DFT results

Crystal	Space group	Functional	Remark	K0 [GPa]
Mg2SeS	Cm	DFT (LDA)	-	55
MgFeF4	Cmmm	DFT-r2SCAN	-	110
SrZnAlSi2	P3m1	DFT-PBE	-	55
TaTiAl8	P2/m	PET-OMAD-S (machine-learned potential)	-	97
HgCdSTe	R3m, no. 160	DFT-PBEsol	-	48
InBi2SbS2Te4	Pm, no. 6	DFT (LDA)	-	37
TiNb2HfO8	Pmmm, no. 47	MACE-MPA-0 (machine-learned potential)	-	208
In2PAs	Pmn21, no. 31	PET-OMAD-S (machine-learned potential)	-	59
Mo2WNa3O6	C2/m, no. 12	DFT-PBE	-	149
Ag2BrCl	P4/mmm	DFT (LDA)	-	62
GaFe2PrSb	I4mm, no. 107	SevenNet-l3i5 (machine-learned potential)	doubtful: it relaxed to a cell whose proportions differ from the given one's by over 8%	68
ZnMgGe2O6	R3, no. 146	DFT-PBE	-	158
Pd2LiBi	P4/mmm	PET-OMat-S (machine-learned potential)	-	85
GaIn2Al3N6	P1, no. 1	MACE-MPA-0 (machine-learned potential)	-	166
VTi5C6	C2/m, no. 12	DFT-PBEsol	-	276
WTa2Si6	C222, no. 21	DFT-PBE	-	195